Computed values

HISS+SOC run on IrB4 (R-3m, no. 166) finished: calculated band-gap energy = 0.00 eV
OFR2 run on YWO4 (C2/c, no. 15) finished: calculated band-gap energy = 0.00 eV
PBEsol+U run on 2H-InCuO2 (P63/mmc) finished: calculated band-gap energy = 0.68 eV
vdW-DF-cx run on zinc hexafluorostannate (ZnSnF6) (R-3, no. 148) finished: calculated band-gap energy = 3.90 eV